Simulation summary

r2SCAN (VASP) gives substitutional Te on the Si site at the (6,2) double Shockley stacking fault on the (0001) plane in SiC (space group P6<sub>3</sub>mc) (4H polytype, Zhdanov numbers counted towards the Si face, charge 0, relative to its hexagonal site in the bulk) (remark: not checked against measurements; the charge may not stay on the guest; a lower structure may be missing) a segregation energy E<sub>seg</sub> (negative if favorable) in locally cubic stacking, 0.9 Å from the fault center on the anion-face side of -0.471 eV, an E<sub>site</sub> at d = 1.6 Å from the fault center (cation-face side, cubic layer) of -0.442 eV, a segregation energy E<sub>seg</sub> (negative if favorable) in locally cubic stacking, 3.5 Å from the fault center on the anion-face side of -0.365 eV, an E<sub>site</sub> at d = 4.1 Å from the fault center (cation-face side, cubic layer) of -0.303 eV and an E<sub>site</sub> at d = 14.2 Å from the fault center (cation-face side, cubic layer) of 0.001 eV.